Simulation summary

GGA-PBE gives Ta3Nb2C5 (space group C2/m) a volume of 11 Å³/atom. GGA-PBE predicts that Mg2PI (space group P3m1) has an energy of formation of -0.8 eV/atom. GGA-PBE gives FeLaO2S (space group P4/mmm, No. 123) a volume of 14 Å³/atom. PW91 predicts that C14 Laves phase Fe2Nb (space group P63/mmc, No. 194) has a net moment of 0.7 μB/atom. PET-OMat-S (machine-learned potential) gives Ag3CuI4 (silver copper iodide) (space group R-3m, No. 166) an energy of formation of -0.2 eV/atom. LDA predicts that Si3As4 (space group P-43m, No. 215) (with the lattice vectors of Ge3As4) has a bulk modulus of 48 GPa. PBE+D2 gives ScGaN2 (space group R-3m) (remark: doubtful: it includes the strain energy of another functional's geometry) an energy of formation of -1.0 eV/atom. SCAN gives BaWF6 (space group Fm-3m) an energy of formation of -3.0 eV/atom.